First-principles data

Within DD-PBE0 on HSE06 geometries, the Ta interstitial (Ta_i) in β-silicon nitride (spin-3/2 center with charge +2 and roughly S6 symmetry) is found to have a sum of N atomic spin populations of 0.52 electrons, a sum of Si atomic spin populations of 0.24 electrons and a sum of Ta atomic spin populations of 2.24 electrons. N on O's site in wurtzite ZnO in P63mc (charge 0, spin 1/2, about Cs symmetry) was studied in PBEsol on HSE06 geometries (remark: its structure isn't quite that of the measured centre), where its sum of N atomic spin populations equals 0.47 electrons, its sum of O atomic spin populations equals 0.32 electrons and its sum of Zn atomic spin populations equals 0.20 electrons. Ti on Si's site in Si2N2O in Cmc21 (charge -2, spin 1, about C1 symmetry) was studied in DD-PBE0 on HSE06 geometries (remark: this charge is never the stable one; the ground state is unsure), where its sum of N atomic spin populations equals 0.19 electrons, its sum of O atomic spin populations equals 0.05 electrons, its sum of Si atomic spin populations equals 0.10 electrons and its sum of Ti atomic spin populations equals 1.66 electrons. Within PBEsol on HSE06 geometries, the N-P pair (NO–PSi) in low quartz (silica) (spin-1/2 center with charge +1 and roughly C1 symmetry) is found to have a sum of N atomic spin populations of 0.74 electrons, a sum of O atomic spin populations of 0.25 electrons, a sum of P atomic spin populations of 0.01 electrons and a sum of Si atomic spin populations of 0.00 electrons. N on Si's site next to Sn on Si's site in diamond cubic Si in Fd-3m (charge 0, spin 1/2, about C3v symmetry) was studied in DD-PBE0 on HSE06 geometries, where its sum of N atomic spin populations equals 0.12 electrons, its sum of Si atomic spin populations equals 0.57 electrons and its sum of Sn atomic spin populations equals 0.31 electrons.